Computed values

| formula | functional | remark | result |
|---|---|---|---|
| Mn diffusion along the Σ27 (115)[1-10] symmetric tilt grain boundary in fcc Cu | r2SCAN | this method missed its lab check | activation energy including any defect formation (along [1-10]) 1.53 eV; activation energy including any defect formation (along [55-2]) 1.86 eV |
| H diffusion along the Σ3(112)[11̄0] symmetric tilt GB in bcc Mo | r2SCAN | this method missed its lab check | activation energy including any defect formation (along [1-10]) 0.46 eV; activation energy including any defect formation (along [11-1]) 0.51 eV; activation energy in the easiest direction minus the bulk's 0.29 eV; activation energy in the easiest direction minus the bulk's, plus the segregation energy -0.27 eV |
| Sb diffusion along the Σ5(210)[001] STGB in fcc Ir | r2SCAN | this method missed its lab check | activation energy including any defect formation (along [001]) 2.50 eV; activation energy including any defect formation (along [1-20]) 2.85 eV; activation energy in the easiest direction minus the bulk's -1.26 eV; activation energy in the easiest direction minus the bulk's, plus the segregation energy -2.50 eV |